Calculated properties

## hexagonal silicon carbide (P6$_{3}$mc), Mg_Si at a 30° Si-core Shockley partial on the (0001) basal plane, 4H polytype, Burgers vector 1/3⟨1-100⟩, line along ⟨11-20⟩, glide plane (0001), core structure: glide set, with its core atoms paired along the line, one defect per 12.3 Å of line
HSE06 on r²SCAN geometries results
remark: the same calculation in r2SCAN missed its lab check in Si
defect–dislocation interaction energy at E$_{F}$ = E$_{g}$/2 above the VBM, attraction counted as positive, charge 0 at the core and -2 in bulk: 1.58 eV
defect–dislocation binding energy for q = 0, positive for attraction: 2.89 eV
defect–dislocation binding energy for q = -2, positive for attraction: 0.77 eV

## H_i in a-In-Si-Zn-O (In:Si:Zn = 3:1:2), mean over samples
DFT-HSE06 results
remark: a learned potential made the glass; not checked against measurements; the RPA puts such levels lower in energy; some of its traps are shallow in r2SCAN, and may ionise in a larger cell
CTL (+1/-1) depth from the CBM, most stable site at each charge: -0.46 eV

## elementary step SiH$_{3}$N(CH$_{3}$)$_{2}$* → N(CH$_{3}$)$_{2}$* + SiH$_{3}$* over the Si termination of TaSi$_{2}$(10$\bar{1}$2) in the presence of preadsorbed chlorine (7.9 atoms/nm²), 1.53 nm² cell
r²SCAN+rVV10//rev-vdW-DF2 results
remark: the same calculation in rev-vdW-DF2 missed its lab check on clean surfaces' barriers; the surface itself rearranges; the layer rearranges into a higher form than its reference, and a lower one may exist; an adsorbed state may be short-lived; it may split as it lands; the layer has a lower arrangement that the search missed; may include a further rebuilding of the surface
forward activation barrier from the adsorbed reactant: 0.69 eV

## non-crystalline Ga$_{2}$O$_{3}$, Ga atom (bonded to 5 O at 1.81 to 2.18 Å), defect-free, quenched sample 8
r²SCAN with semicore states results
remark: such values missed their lab check; a learned potential made the glass
quadrupole interaction constant C_Q of the ⁷¹Ga nucleus: -14.4 MHz

## oxidation of the Zn–Se bond in the ZnSe cluster model Zn(OH)(H$_{2}$O)$_{2}$-SeH by Br$_{2}$ in aqueous solution, 3 further explicit waters, etchant at 1 mol/L, an alternative to the lowest path found, multistep oxidation
r²SCAN-D4/SMD//B3LYP-D4 results
remark: this method missed its lab check; rough, as a constrained structure stands in for a saddle; the vibrations don't confirm a saddle; the metal has fewer neighbors than in many solids, so may react far more easily than its film; the metal may hold too few waters; ωB97M-V's barriers on metals are below measured ones
activation free energy at 25 °C (largest rise from the reactants or any earlier minimum): 22.9 kJ mol⁻¹

## complex of one nitrogen vacancy and 2 hydrogen atoms near the interface of Al$_{2}$O$_{3}$ on GaN(0001), 1.5 Å into the GaN from interface 1, the Ga face, (0001), of GaN against Al2O3
DFT-HSE06 results
remark: one site in one model; shallow levels aren't counted; the passivant doesn't stay bonded at the defect; the defect moves or rebonds away from this site; includes a wider rearrangement of the stack; its depth differs with its charge
stable defect charge at E$_{F}$ − E$_{V}$ = 0, with E$_{V}$ that of GaN: 5 e
most stable defect charge when the Fermi energy is at the bottom of the GaN conduction band: -1 e

## aluminum substituting for hafnium near the interface of amorphous HfO$_{2}$ on amorphous InGaZn$_{4}$O$_{7}$, 1.0 Å into the amorphous HfO2 from interface 1, at a site bonded to 5 O, Fermi level at the VBM of amorphous InGaZn4O7, against fcc Al and hcp Hf
DFT-r2SCAN results
remark: one site in one model; not converged with the cell's size; not checked against measurements
formation energy (q = +1): 2.87 eV

## gas-phase proton-transfer reaction SiCl$_{2}$(OH)$_{2}$ + H$_{2}$O → SiCl(OH)$_{3}$ + HCl
r²SCAN-D4//ωB97X-D3(BJ) results
remark: the same calculation in ωB97M-V missed its lab check on activation energies; part of the path wasn't followed, so the barrier may be higher
enthalpy barrier at 298 K with respect to the free reactants on the singlet potential energy surface: 42.7 kJ mol⁻¹